Computed values

Task: estimate the PBE0-D3(BJ)//ωB97X-D3(BJ) result for the vapor-phase conversion of GaF₃ and SiH₃ into GaF₂ and SiH₃F by an abstraction mechanism.
Answer: heat of reaction ΔH at 298 K -111.7 kJ mol⁻¹

Q: What does r²SCAN give for an O vacancy with added S near the interface of amorphous SiO2 on amorphous InGaZnO4 (model 2) (6.6 Å into the amorphous InGaZnO4 from interface 1) (remark: one site in one model; a nearby site is lower; a lower state of another sort isn't counted; a lower structure may be missing; not checked against measurements)?
A: The passivation reaction energy (negative if exothermic) exchanging atoms with orthorhombic S8 (Fermi level at mid-gap of amorphous InGaZnO4) is -1.11 eV and the passivation energy by reaction with H₂S and release of H₂, negative if exothermic, Fermi level at midgap of amorphous InGaZnO₄ is -0.83 eV.

Q: What does r²SCAN give for interstitial O at the metastable form of the coincidence interface of Si-terminated NiSi2(111) with N-terminated TiN(111) (ground-state interstitial site, one solute per 0.88 nm² of interface, 7:12 surface-cell match, rotation angle 10.9°, TiN under -2.8% and -2.8% in-plane strain) (remark: not checked against measurements; an idealized interface, with no sites tried inside the TiN; the clean interface may be only metastable)?
A: The ΔE_seg (bulk interstitial reference in NiSi₂, negative = segregation favored) is -1.59 eV.

Task: estimate the r2SCAN on HSE06 geometries result for P replacing Hf in monoclinic HfO₂ (charge 0, spin 1/2, about C1 symmetry, nucleus: O with 1 P at 1.59 Å and 2 Hf at 2.19 to 2.22 Å, 1.59 Å from the atom with the most spin) (remark: this charge is never the stable one).
Answer: ¹⁷O quadrupolar coupling constant CQ -5.17 MHz and Voronoi spin population of the atom 0.073 electrons

Task: estimate the harmonic transition-state theory on RPBE//rev-vdW-DF2 result for the reaction cyclo[C(CHC)CH(O)CHCCHCH]* → cyclo[C(CHC)CH(O)CHCCCH]* + H* on Ru(10-11).
Answer: log₁₀ of the forward rate constant kf (s⁻¹) at 200 °C 6.7, log₁₀ of the forward rate constant kf (s⁻¹) at 300 °C 7.8, log₁₀ of the forward rate constant kf (s⁻¹) at 400 °C 8.7 and log10(k_rev/s⁻¹) at 300 °C, per site at unit coverages 7.1

Q: What does DD-PBE0 on HSE06 geometries give for Al on Si's site next to interstitial H in Si2N2O (Cmc21) (charge -1, spin 1/2, about C1 symmetry, nucleus: Si with 1 O at 1.62 Å and 3 N at 1.71 to 1.73 Å, 2.89 Å from the atom with the most spin) (remark: this charge is never the stable one)?
A: The Voronoi spin population of the atom is -0.001 electrons.

Q: What does HSE06 ΔSCF on r2SCAN+rVV10 geometries give for a C atom (bonded to 3 C) of gaseous 1-methylcyclopentadiene (MeCpH) (in the isolated-molecule limit)?
A: The C 1s CEBE (vs. vacuum, calibrated to one measured line) is 290.12 eV and the carbon 1s core-electron binding energy shift (ΔCEBE) from C bonded to 4 H in gaseous CH₄ is -0.72 eV.

Task: estimate the r2SCAN+rVV10 result for the reaction Mo(PhEt)2 → C16H19Mo* + H* (by C-H scission; Mo(PhEt)2 = bis(ethylbenzene)molybdenum) at a full inhibitor layer of bis(dimethylamino)dimethylsilane (bound by SiMe2(NMe2)2 → SiC4H12N* + C2H6N*; 1.3 per nm²), less one molecule per cell, on clean tungsten (110) surface (1.48 nm² supercell).
Answer: reacting C···H separation at the transition state 1.37 Å, reacting H···W separation at the transition state 1.82 Å and reacting C···W separation at the transition state 2.32 Å

Task: estimate the scalar-relativistic r2SCAN result for a pair of neutral He and Cu atoms in vacuum (lowest-lying state found, measured from the free-atom dissociation limit) (remark: not checked against measurements).
Answer: interatomic potential at 2 Å 0.243 eV, interatomic potential at 2.2 Å 0.163 eV, interatomic potential at 2.4 Å 0.108 eV, interatomic potential at 2.6 Å 0.070 eV and interatomic potential at 2.8 Å 0.045 eV

Task: estimate the harmonic transition-state theory on r2SCAN+rVV10//rev-vdW-DF2 result for the reaction AlH(CH3)* → Al(CH3)* + H* on Al/Sc-terminated Al3Sc(111) (remark: the same calculation in rev-vdW-DF2 missed its lab check on barriers; no saddle was found on the path).
Answer: log₁₀ of the forward rate constant kf (s⁻¹) at 200 °C 10.4, log₁₀ of the forward rate constant kf (s⁻¹) at 300 °C 11.0, log₁₀ of the forward rate constant kf (s⁻¹) at 400 °C 11.4 and log10(k_rev/s⁻¹) at 300 °C, per site at unit coverages 9.2

Task: estimate the rev-vdW-DF2//r2SCAN+rVV10 result for the reaction O-H* + Mo(PhEt)2 → O-Mo(PhEt)(PhEt·H)* (Mo(PhEt)2 = bis(ethylbenzene)molybdenum) at a full inhibitor layer of acetic acid (bound by AcOH + OH* → C2H3O2* + H2O; 5.4 per nm²), less one molecule per cell, on amorphous Al2O3 with 7.2 OH per nm² (1.11 nm² cell) (remark: not checked against measurements; a surface atom is drawn up, over an unknown barrier; an unconfirmed saddle; one patch of a glass that a learned potential made; the reference layer relaxed to a lower form; the slab has a lower form).
Answer: saddle-point energy relative to the isolated reactants 2.17 eV, activation energy from the adsorbed state 2.74 eV and inhibitor-induced shift in transition-state energy (inhibited minus uninhibited surface, each at its best site) 1.70 eV

Q: What does scalar-relativistic ωB97M-V give for a pair of neutral H and Zr atoms in vacuum (lowest-lying state found, measured from the free-atom dissociation limit) (remark: not checked against measurements)?
A: The interatomic potential at 1.2 Å is 1.805 eV, the interatomic potential at 1.3 Å is 0.087 eV, the interatomic potential at 1.4 Å is -1.053 eV and the interatomic potential at 1.5 Å is -1.786 eV.